HISS gives Ta on Hf's site next to interstitial H in HfZrO4 (Pc) (net spin 0 μB at charge +2 and 1 μB at charge +1) (remark: one charge is never the lowest (negative U); the pair isn't bound at some charges) a mass-weighted displacement ΔQ between the charge states (+2/+1) of 1.63 amu^½ Å and a largest displacement of an atom between the charge states (+2/+1) of 0.12 Å.
rev-vdW-DF2//r2SCAN+rVV10 gives the etch step (*Si)3CH + Cl(g) → (*Si)3C• + HCl(g) (Cl• taking H) on H-terminated 4H-SiC(0001̄), one H per top C atom (0.98 nm² supercell) (remark: not checked against measurements; on the hexagonally stacked one of this polytype's two terraces; the gas has taken charge in one state, which semilocal DFT tends to put too low; without the halogen atom's spin-orbit coupling) an adsorption energy before reaction (negative if bound) of -1.34 eV.
LAK on r2SCAN geometries gives a Ga atom (bonded to 4 O; to 5 O without the defect; 3.08 Å from the defect) at an O vacancy holding one H (charge -1; as H on metal; the missing O was bonded to 1 Ga and 3 Zn; nearest metals Ga at 1.6 Å, Zn at 1.8 Å, Zn at 2.1 Å, Zn at 2.7 Å and Ga at 3.2 Å) in amorphous Ga-Zn oxide (Ga:Zn = 1:5) (remark: such values missed their lab check; a learned potential made the glass; metals trap two of the electrons, and in HSE06 such forms are almost never as stable as charge +1) a quadrupole coupling C_Q of ⁷¹Ga of -17.1 MHz.
CCSD(T) with measured sublimation enthalpies and rev-vdW-DF2's formation energy of the solid predicts that the reaction 1/2 [Cu(Me-amd)]2(g) + 7/6 [AlCl3]2(g) + 7/2 H2(g) → CuAl2(s) + 1/3 AlH2(Me-amd)(g) + 2/3 CH3CHNCH3(g) + 2/3 HCN(g) + 7 HCl(g) (Me-amd: N,N'-dimethylacetamidinate) has a reaction enthalpy at 298 K of 8.98 eV.
HSE06 ΔSCF on r2SCAN+rVV10 geometries gives a surface O atom (bonded to H and 2 Al, and to La of the adsorbate; donating 2 H bonds to O; 0.1 Å above the adsorbate-free surface's top heavy atom) beside intact adsorbed LaCp3 on surface-hydroxylated (0001) α-Al₂O₃ (areal density of bridging OH = 15.3 nm⁻²) (θ = 0.73 nm⁻²) (remark: its lab check passed, but had no case like this) a core-level O 1s binding energy (from the vacuum level of the adsorbate-free surface, calibrated to one measured line) of 535.45 eV and a core-level O 1s binding-energy shift (relative to the substrate's own line) of 1.29 eV.
PBEsol in Quantum ESPRESSO on r2SCAN+rVV10 geometries gives a shorted capacitor of polar (Pca21) ZrO2 (001) between NiO2-ended LaNiO3(001) electrodes (8 cation planes thick, cubic perovskite LaNiO3 strained to fit the film, abrupt single-domain model, polarization counted from cubic fluorite) (remark: not checked against measurements; the electrode is strained by up to 5.7%; an electrode reconstructed; sensitive to spin; carriers spilled into the film in r2SCAN+rVV10, so barriers and fields reflect a pinned band edge, not the interface) an out-of-plane electric field in the film (negative if it opposes the polarization) of 0.0 MV/cm.
HISS predicts that near-interfacial O_i defect in an a-Al₂O₃/a-SiO₂ stack (0.7 Å from interface 2 in the amorphous SiO₂ layer, with 1 Al and 1 Si nearest neighbors at charge +1 versus 1 Al and 1 Si at charge -2) (remark: one site in one model; shallow levels aren't counted; the defect moves or rebonds away from this site; its depth differs with its charge) has a stable charge with the Fermi level at the VBM of amorphous Al2O3 of 1 e and a stable charge with the Fermi level at the CBM of amorphous Al2O3 of -2 e.
r2SCAN with HSE06 band edges gives interstitial Ar in zircon-type hafnium(IV) silicate (remark: the carriers may be the host's own; a lower state may be missing) a lowest stable charge of -2 e.
r2SCAN+rVV10 predicts that HfO₂ in the antipolar Pbca structure, dual-substituted on the cation sublattice with 3.12% Sc and 3.12% P (fully relaxed Hf₃₀ScPO₆₄ supercell, one special quasi-random structure) has a mean Bader charge of Sc of 2.13 e, a mean Bader charge of Hf of 2.73 e, a mean Bader charge of P of 3.82 e and a mean Bader charge of O of -1.37 e.
r2SCAN ΔSCF on HSE06+D3(BJ) geometries predicts that an O atom (bonded to 4 Hf at 2.11 to 2.34 Å; 2.4 Å from the defect's centre; 4.7 Å into the amorphous HfO2 from the interface) at an O vacancy (charge +2; 5.2 Å into the amorphous HfO2 from the interface) in a stack of amorphous HfO₂/monolayer WS₂ stack (remark: atoms' shifts narrowly missed their lab check; one small model of the interface; includes a wider rearrangement of the stack) has a core-level O 1s binding-energy shift (relative to the mean line inside the amorphous HfO2 without the defect) of 1.23 eV.
HSE06 on r2SCAN geometries predicts that a Ga atom (bonded to 4 O and 1 H; to 4 O without the defect; 1.79 Å from the defect) at an O vacancy holding one H (charge +1; as H on metal; the missing O was bonded to 1 In and 3 Ga; nearest metals Ga at 1.9 Å, Ga at 1.9 Å, Ga at 2.4 Å, In at 2.7 Å and Ga at 3.2 Å) in amorphous In-Ga oxide (In:Ga = 1:2) (remark: such values missed their lab check; a learned potential made the glass) has a quadrupole coupling C_Q of ⁷¹Ga of 13.5 MHz.
r2SCAN ΔSCF on HSE06 geometries predicts that a Ga atom (bonded to 3 N at 1.99 to 2.00 Å; 0.0 Å from the defect's centre; 0.7 Å into the GaN from the interface at the Ga face (0001) of GaN) at a Ga dangling bond (backed by three N) (charge 0; spin moment 1 μB; 0.7 Å into the GaN from the interface at the Ga face (0001) of GaN) in a stack of (0001) GaN capped with HfO₂ (remark: atoms' shifts narrowly missed their lab check; one small model of the interface; the mean of any spin-split line) has a core-level Ga 2p binding-energy shift (relative to the mean line inside the GaN without the defect) of -0.21 eV.
ωB97X-D3(BJ) gives a gas-phase ligand-exchange intermediate (reactants WOF₄ + In(CH₃)₃, products WO(CH₃)F₃ + In(CH₃)₂F) (spin singlet, original and newly formed bonds coexisting) a W-F distance (bond that the reaction breaks) of 1.93 Å, a W-F Mayer bond order (bond that the reaction breaks) of 0.73, a In-C distance (bond that the reaction breaks) of 2.27 Å, a In-C Mayer bond order (bond that the reaction breaks) of 0.66, a W-C distance (bond that the reaction forms) of 2.59 Å and a W-C Mayer bond order (bond that the reaction forms) of 0.36.
DFT (r2SCAN) gives N on O's site next to interstitial H in Si2N2O (Cmc21) (in its lowest form at each charge) (remark: not checked against measurements) a relaxation volume (charge 0) of 0.8 Å³, a slope of the formation energy with tensile biaxial strain in the (001) plane (charge 0) of -34 meV/% and a slope of the formation energy with tensile strain under uniaxial stress along [100] (charge 0) of -38 meV/%.
HSE06 ΔSCF on r2SCAN+rVV10 geometries predicts that an N atom (in a molecule with no bond to the surface; bonded to 2 C) of intact adsorbed 1,2,4-triazole on Si(100)-(2×1) slab with one OH at the same end of every dimer in a row and one H at the opposite end (θ = 0.85 nm⁻²) (remark: not checked against measurements; the surface is metastable, as it has a lower form) has a core-level N 1s binding-energy shift (relative to N bonded to 2 C in gaseous triazole) of -1.23 eV.
PBEsol on rescaled r2SCAN geometries gives sulfur trapped by the silicon vacancy in RhSi (rhodium monosilicide) (Pnma) (S coordination: 6 Rh + 2 Si, vacancy E_f included, S ref.: H₂S with H₂ evolved, Si ref.: pure element) (remark: not checked against measurements) a solution energy (without zero-point energy) of 1.60 eV and a solution energy (with zero-point energy from r2SCAN) of 1.52 eV.